Simulation summary

Calculations on ThCl4 (I41/amd) with DFT (r2SCAN) yield a crystallographic density Dx of 4.48 g/cm3, an energy relative to competing phases of 10 meV atom⁻¹ and a cohesive energy per atom of 4.74 eV atom⁻¹. As measured, ThCl4 (I41/amd) has a density of 4.59 g/cm³ (288 to 298 K) and a cohesive energy of 4.75 eV per atom (heats of formation).